Computed values

Task: estimate the RPBE//rev-vdW-DF2 result for the surface reaction CH3CH2C(C)O* + O* ⟶ CH3CHC(C)O* + OH* on the Ru(10-15) slab.
Answer: Ea relative to separately adsorbed reactants 1.23 eV

Q: What does rev-vdW-DF2 give for the surface reaction CCHCHCHCCHO* + O* ⟶ CCCHCHCCHO* + OH* on the Mo(111) slab (remark: this method missed its lab check)?
A: The Ea relative to separately adsorbed reactants is 1.09 eV.

Task: estimate the r2SCAN+rVV10//rev-vdW-DF2 result for the reaction Rh(C2H4)2(acac)* + H* → Rh(C2H4)2* + Hacac* on Rh(111) (Hacac: acetylacetone (enol), acac: acetylacetonate) (remark: the same calculation in rev-vdW-DF2 missed its lab check; only an estimate, as no saddle converged; the slab's lower magnetic state isn't used).
Answer: Ea relative to separately adsorbed reactants 1.20 eV